DFT results

We ran r²SCAN on TaNbAu in #11 and found that its states at Fermi level with spin-orbit coupling is 0.66 per eV per atom.

When Ba2NbN3 in #64 is calculated with r²SCAN, the mean Bader basin volume (Ba) is 26.2 Å³, the mean Bader basin volume (Nb) is 12.1 Å³ and the mean Bader basin volume (N) is 19.1 Å³.